Calculations on hexagonal CaCo3Ru3P4 (P-6m2) with GGA-PBEsol yield a volume of 13 Å³ per atom. Calculations on InP with 1×10¹⁵ cm⁻³ Cd at −0.6% strain with VASP (r2SCAN) (remark: the next with an even envelope) yield a splitting to the next level of 18.3 meV. With golden rule with model ε(q) on k·p from HSE with spin-orbit coupling, exact exchange interpolated by composition, we obtain for AlIn3As4 under +1.35% strain a log10 of the direct electron Auger coefficient Cn of -30.21 cm⁶/s and a log10 of the direct hole Auger coefficient Cp of -28.42 cm⁶/s. With our DFT code (PBEsol), we obtain for Si: silicon with 2 C, 1 Ge and 1 H added, and 1 Si removed, in charge state −1, structure d65a36 an energy from the start of -1.46 eV. With VASP (PBEsol), we obtain for CuGaSe2:Li ([Li] = 10^19 cm⁻³, growth temperature 700 °C, anion share 1, Cu share 1) (remark: a lower limit) a log10 of the solubility per cm³ of 21.50. With our DFT code (r2SCAN), we obtain for Cu2O:K ([K] = 10^18.5 cm⁻³, growth temperature 1100 °C, anion share 1) an acceptor level of 0.145 eV. Calculations on a cubic DyMgNi4(111) slab (F-43m) with PET-MAD, on a structure that it relaxed and DFT didn't yield an adsorption energy of N by a learned potential, which relaxed the structure of -0.92 eV. With r²SCAN, we obtain for baddeleyite-type NbON a shear modulus of 124 GPa and a Young's modulus of 321 GPa. Calculations on Au3PS4 (Pmn21) with GGA-PBE yield a theoretical band gap of 1.1 eV. With GGA-PBEsol, we obtain for 30 µm of 2H-BN, doped to 2e15 cm⁻³ an energy above the binaries of 16.4 meV per atom. Calculations on trigonal GeTaS4 (P3m1) with r2SCAN+rVV10 (remark: the magnetic order is undecided) yield a net moment of 0.1 μB per atom. Calculations on a tetragonal ThPt3B(001) slab (P4mm) with r2SCAN+rVV10 yield a surface energy of 1.6 J/m².